CCHCHCHCC adsorbed on Ir(111); rev-vdW-DF2; Bader charge on the adsorbate (net): -0.61 e; work-function difference between the surface with and without the adsorbate, one adsorbate per 1.03 nm²: -0.92 eV; largest harmonic frequency of the adsorbed species: 3094 1/cm